DFT results

amorphous In-Ga-Zn oxide (In:Ga:Zn = 3:1:1), O atom (bonded to 2 In, 1 Ga and 1 Zn; 2.62 Å from the defect) at interstitial H (charge +1; as a hydroxyl; nearest metals Ga at 2.5 Å, Zn at 2.6 Å, In at 2.7 Å, In at 2.9 Å and In at 3.1 Å) by HSE06 on r2SCAN geometries (remark: such values missed their lab check; a learned potential made the glass) → quadrupole coupling C_Q of ¹⁷O -3.04 MHz
GaP (F-43m), inclusion of four hexagonally stacked layers on (111), both faces together, repeated every 50 Å by TASK on r2SCAN geometries (remark: not checked against measurements; a shift away from the gap comes only from the repetition) → calculated band gap narrowing 0.039 eV, valence band edge relative to the perfect crystal's 0.041 eV, conduction band edge relative to the perfect crystal's 0.002 eV
dried amorphous SiO2, with strained, exposed Si and 1.4 free OH per nm², C atom (in C6H16NSi; bonded to H, N and 2 C; one of 2 alike) of reacted SiH3(NiPr2) (split into C6H16NSi (on O) and H (on Si)), coverage 0.69 per nm² by r2SCAN on r2SCAN+rVV10 geometries (remark: one small patch, and a learned potential made the glass; the surface is metastable, as it has a lower form; other products may be lower) → Bader charge of C (ground state) 0.41 e, Bader charge of C (with the core hole, counting its charge) -0.72 e, adsorbate's gain of Bader electrons with the core hole (which overstates the charge transfer) 0.07, range of the initial-state C 1s shifts over the like atoms (highest less lowest) 0.13 eV
single-atom vacancy on body-centred cubic W(111), ideal bulk-truncated surface by RPBE (remark: the same calculation in r2SCAN missed its lab check on pure metals' adatoms; this ideal face wouldn't be stable in equilibrium) → migration barrier 1.93 eV, activation energy of diffusion, formation plus migration 2.64 eV